DFT results

formula; symmetry; system; method; remark; result; experiment
hexagonal Al₂FeSi; No. 194; -; r2SCAN meta-GGA; -; "D_calc 4.364 g/cc; mean nearest-neighbour distance 2.417 angstrom; unit cell dimension a 3.975 angstrom; unit-cell parameter c 7.670 angstrom; average distance from the Fe site to its 3 nearest neighbors 2.295 angstrom"; -
trigonal RuTlLiH₆; No. 149; -; r2SCAN meta-GGA; -; "D_calc 5.556 g/cc; mean nearest-neighbour distance 1.782 angstrom; unit cell dimension a 4.788 angstrom; unit-cell parameter c 4.794 angstrom; average distance from the Tl site to its 6 nearest neighbors 2.432 angstrom"; -
La3Tl2Al; C2/m; -; r2SCAN meta-GGA; -; "D_calc 7.773 g/cc; mean nearest-neighbour distance 3.381 angstrom; avg. distance from Al to its 8 NNs 3.386 angstrom"; -
In2PbGeTe2; Cm; -; r²SCAN+rVV10; -; "D_calc 6.147 g/cc; mean nearest-neighbour distance 2.750 angstrom; avg. distance from Ge to its 4 NNs 2.677 angstrom; avg. distance from Pb to its 4 NNs 2.740 angstrom"; -
BiAlSe3; R3m; -; r²SCAN+D3(BJ); -; "D_calc 6.321 g/cc; mean nearest-neighbour distance 2.671 angstrom; unit cell dimension a 3.864 angstrom; unit-cell parameter c 28.83 angstrom; average distance from the Al site to its 6 nearest neighbors 2.630 angstrom"; -
monoclinic Zr₂GeSi₂; No. 15; -; r2SCAN meta-GGA; -; "D_calc 5.960 g/cc; mean nearest-neighbour distance 2.652 angstrom; unit cell dimension a 8.827 angstrom; unit-cell edge length b 5.711 angstrom; unit-cell parameter c 7.140 angstrom; β (conventional cell) 105.5 deg"; -
tetragonal Ga₂PtCuSr; No. 119; -; r2SCAN meta-GGA; -; "D_calc 8.227 g/cc; mean nearest-neighbour distance 2.669 angstrom; unit-cell parameter c 10.28 angstrom; average distance from the Ga site to its 5 nearest neighbors 2.541 angstrom"; -
orthorhombic PdCoRuW; No. 47; -; r2SCAN meta-GGA; -; "D_calc 13.71 g/cc; mean nearest-neighbour distance 2.631 angstrom; unit cell dimension a 3.695 angstrom; unit-cell edge length b 3.747 angstrom; unit-cell parameter c 3.938 angstrom; average distance from the Pd site to its 12 nearest neighbors 2.683 angstrom"; -
Y2Si2Se7; C2/m; -; r2SCAN meta-GGA; -; "D_calc 4.183 g/cc; mean nearest-neighbour distance 2.365 angstrom; unit cell dimension a 9.221 angstrom; unit-cell edge length b 11.25 angstrom; unit-cell parameter c 6.154 angstrom; β (conventional cell) 101.9 deg"; -
hexagonal Cu₂SrMg; No. 194; -; r2SCAN meta-GGA; -; "D_calc 4.318 g/cc; mean nearest-neighbour distance 2.711 angstrom; unit cell dimension a 4.454 angstrom; unit-cell parameter c 10.70 angstrom; average distance from the Sr site to its 14 nearest neighbors 3.505 angstrom"; -
Zr2CrAu; Fm-3m; -; r2SCAN meta-GGA; doubtful: a missing or small moment may come from starting with too little spin, or none; "D_calc 9.781 g/cc; mean nearest-neighbour distance 2.876 angstrom; unit cell dimension a 6.642 angstrom; average distance from the Cr site to its 8 nearest neighbors 2.876 angstrom"; -
rhombohedral Ga₃AlZn₂O₈; No. 166; -; r2SCAN meta-GGA; -; "D_calc 5.817 g/cc; mean nearest-neighbour distance 1.947 angstrom; unit cell dimension a 5.862 angstrom; unit-cell parameter c 14.24 angstrom; avg. distance from Ga to its 6 NNs 1.986 angstrom; avg. distance from Al to its 6 NNs 1.928 angstrom"; -
tetragonal AgCuY₂C; No. 123; -; r2SCAN meta-GGA; -; "D_calc 6.358 g/cc; mean nearest-neighbour distance 2.385 angstrom; unit cell dimension a 4.972 angstrom; unit-cell parameter c 3.817 angstrom; average distance from the Cu site to its 2 nearest neighbors 1.909 angstrom"; -
tetragonal ZnCaLi₂Sb₂; No. 115; -; r2SCAN meta-GGA; -; "D_calc 3.899 g/cc; mean nearest-neighbour distance 2.895 angstrom; unit cell dimension a 4.758 angstrom; unit-cell parameter c 6.827 angstrom; average distance from the Ca site to its 4 nearest neighbors 3.044 angstrom"; -
tetragonal TiHf₂C₃; No. 139; -; r2SCAN meta-GGA; -; "D_calc 10.37 g/cc; mean nearest-neighbour distance 2.224 angstrom; unit cell dimension a 3.222 angstrom; unit-cell parameter c 13.61 angstrom; average distance from the Hf site to its 6 nearest neighbors 2.283 angstrom"; -
triclinic Ga₂MgTe₃Se; No. 1; -; r2SCAN meta-GGA; -; "D_calc 4.804 g/cc; mean nearest-neighbour distance 2.546 angstrom; unit cell dimension a 6.083 angstrom; unit-cell edge length b 6.155 angstrom; unit-cell parameter c 7.162 angstrom; average distance from the Te site to its 3 nearest neighbors 2.692 angstrom"; -
monoclinic Al₄NbTaHf₆; No. 12; -; r2SCAN meta-GGA; -; "D_calc 10.58 g/cc; mean nearest-neighbour distance 2.807 angstrom; unit cell dimension a 14.16 angstrom; unit-cell edge length b 4.790 angstrom; unit-cell parameter c 8.298 angstrom; β (conventional cell) 125.9 deg"; -
rhombohedral CdSe; No. 160; -; GGA-PBEsol; -; "D_calc 5.649 g/cc; mean nearest-neighbour distance 2.633 angstrom; unit cell dimension a 4.302 angstrom; unit-cell parameter c 63.19 angstrom; average distance from the Se site to its 4 nearest neighbors 2.634 angstrom"; CdSe (cadmoselite (β), P63mc): density = 5.6 g/cm³
monoclinic Cu₃NCl₂I; No. 6; -; r2SCAN meta-GGA; -; "D_calc 4.648 g/cc; mean nearest-neighbour distance 2.074 angstrom; unit cell dimension a 5.778 angstrom; unit-cell edge length b 3.578 angstrom; unit-cell parameter c 6.972 angstrom; β (conventional cell) 93.96 deg"; -
trigonal BiBaAsO₆; No. 149; -; r2SCAN meta-GGA; -; "D_calc 6.156 g/cc; mean nearest-neighbour distance 1.978 angstrom; unit cell dimension a 5.277 angstrom; unit-cell parameter c 5.785 angstrom; average distance from the Ba site to its 6 nearest neighbors 2.706 angstrom"; -
monoclinic CuLaSe₂; No. 12; -; r2SCAN meta-GGA; -; "D_calc 5.764 g/cc; mean nearest-neighbour distance 2.603 angstrom; unit cell dimension a 14.85 angstrom; unit-cell edge length b 4.237 angstrom; unit-cell parameter c 7.670 angstrom; β (conventional cell) 120.6 deg"; CuLaSe2 (monoclinic, P21/c): density = 6.65 g/cm³ (X-ray)
orthorhombic SbSF; No. 62; -; r²SCAN+D3(BJ); -; "D_calc 5.106 g/cc; mean nearest-neighbour distance 2.367 angstrom; unit cell dimension a 6.893 angstrom; unit-cell edge length b 3.766 angstrom; unit-cell parameter c 8.660 angstrom; avg. distance from Sb to its 6 NNs 2.575 angstrom"; -
A15 GaMo₃; -; -; r2SCAN meta-GGA; -; "D_calc 9.828 g/cc; mean nearest-neighbour distance 2.545 angstrom; unit cell dimension a 4.944 angstrom; avg. distance from Ga to its 12 NNs 2.764 angstrom"; a = 4.943 Å (β-W type)
monoclinic Y₂H₂SOSe₂; No. 6; -; r2SCAN meta-GGA; -; "D_calc 4.238 g/cc; mean nearest-neighbour distance 1.932 angstrom; unit cell dimension a 5.691 angstrom; unit-cell edge length b 4.073 angstrom; unit-cell parameter c 6.981 angstrom; β (conventional cell) 110.9 deg"; -
ScCdNi4; F-43m; -2% uniaxial strain along [001]; r2SCAN meta-GGA; -; "D_calc 8.296 g/cc; mean nearest-neighbour distance 2.516 angstrom; smallest first-neighbour distance of nickel 2.384 angstrom; distance from nickel to the furthest atom in its first coordination sphere 2.435 angstrom; mean transverse normal strain 0.675 %"; -
antiperovskite AlY₃C; -; -; GGA-PBEsol; -; "D_calc 4.485 g/cc; mean nearest-neighbour distance 2.619 angstrom; unit cell dimension a 4.837 angstrom; average distance from the Al site to its 12 nearest neighbors 3.420 angstrom"; a = 4.89 Å (perovskite)
orthorhombic SnGa₂AgSr; No. 44; -; GGA-PBEsol; -; "D_calc 6.599 g/cc; mean nearest-neighbour distance 2.778 angstrom; unit cell dimension a 4.300 angstrom; unit-cell edge length b 4.629 angstrom; unit-cell parameter c 11.47 angstrom; average distance from the Ag site to its 5 nearest neighbors 2.695 angstrom"; -
orthorhombic Pd₃Au; No. 25; -; GGA-PBEsol; -; "D_calc 14.08 g/cc; mean nearest-neighbour distance 2.744 angstrom; unit cell dimension a 2.753 angstrom; unit-cell edge length b 4.616 angstrom; unit-cell parameter c 4.790 angstrom; average distance from the Pd site to its 12 nearest neighbors 2.781 angstrom"; -
rhombohedral Ni₃Al₂As; No. 166; -; r2SCAN meta-GGA; -; "D_calc 6.730 g/cc; mean nearest-neighbour distance 2.410 angstrom; unit cell dimension a 4.921 angstrom; unit-cell parameter c 10.76 angstrom; average distance from the Al site to its 16 nearest neighbors 2.816 angstrom"; -
monoclinic SbTe₂; No. 12; -; r²SCAN+D3(BJ); -; "D_calc 6.128 g/cc; mean nearest-neighbour distance 2.800 angstrom; unit cell dimension a 18.01 angstrom; unit-cell edge length b 4.332 angstrom; unit-cell parameter c 13.19 angstrom; β (conventional cell) 127.4 deg"; -
hexagonal GaZnAu; No. 189; -; r2SCAN meta-GGA; -; "D_calc 11.03 g/cc; mean nearest-neighbour distance 2.643 angstrom; unit cell dimension a 7.254 angstrom; unit-cell parameter c 3.292 angstrom; average distance from the Au site to its 11 nearest neighbors 2.825 angstrom"; -
chalcopyrite MgSiN₂; No. 122; -; r2SCAN meta-GGA; -; "D_calc 3.161 g/cc; mean nearest-neighbour distance 1.836 angstrom; unit cell dimension a 4.592 angstrom; unit-cell parameter c 8.012 angstrom; average distance from the Mg site to its 4 nearest neighbors 2.093 angstrom"; MgSiN2 (Pna21): density = 3140 kg/m³ (ceramic, 300 K)